First-principles data

Crystal & Space group & Method & Remark & Heat of formation [eV per atom] \\
\hline
Y$_3$C$_2$ & R$\bar{3}$m & BEEF-vdW & - & -0.36 \\
AuAgIn4 & P4/mmm & HSE06 hybrid DFT & - & -0.15 \\
Hf2GaC & P63/mmc & GGA-PBEsol & - & -0.81 \\
GaLiNa$_2$I$_4$ & I4/mmm & DFT-LDA & - & -1.28 \\
Zn$_3$Pd$_3$ScMg$_5$ & Imm2 & r2SCAN+SOC & doubtful: it includes the strain energy of another functional's geometry & -0.45 \\
HfLi$_2$Ca$_2$Se$_5$ & C2/m & MACE-MPA-0+D3(BJ) (machine-learned potential) & - & -1.63 \\
HfIr2Cu & I4/mmm & PET-OMat-S (machine-learned potential) & - & -0.53 \\
Al$_4$S$_4$TeSe & Cm & rVV10 & - & -0.96 \\